Simulation summary

We ran HSE03 on the La-Ir-Ni compound La2Ir5Ni5 in Pmmm, No. 47 and found that its electronic density of states near the Fermi level (within about 0.4 eV) is 0.616 states/eV per atom.